First-principles data

When CH3C(O)2CHC(CH)O(ads) → CH3C(O)2CHC(C)O(ads) + H(ads) on the Ru(10-11) surface is calculated with harmonic transition-state theory on RPBE//rev-vdW-DF2, the log₁₀ of the forward rate constant k_f (s⁻¹) at 200 °C is 9.5, the log₁₀ of the forward rate constant k_f (s⁻¹) at 300 °C is 10.2, the log₁₀ of the forward rate constant k_f (s⁻¹) at 400 °C is 10.7 and the log10 of the reverse rate coefficient in s⁻¹ per surface site at 300 °C, for unit coverages of the reacting species is 4.8. We ran harmonic transition-state theory on optB88-vdW//rev-vdW-DF2 on the reaction Al(CH3CH(CH2)CH3)2(CH3CH(CH3)O)* → Al(CH3CH(CH2)CH3)2* + CH3CH(CH3)O* on Al-terminated Al3Ti(110) (remark: the same calculation in rev-vdW-DF2 missed its lab check on barriers) and found that its log₁₀ of the forward rate constant k_f (s⁻¹) at 200 °C is 4.6, its log₁₀ of the forward rate constant k_f (s⁻¹) at 300 °C is 6.0, its log₁₀ of the forward rate constant k_f (s⁻¹) at 400 °C is 7.0, its log10 of the reverse rate coefficient in s⁻¹ per surface site at 300 °C, for unit coverages of the reacting species is 7.5 and its log10 of the reactive sticking coefficient at 300 °C is 0.0.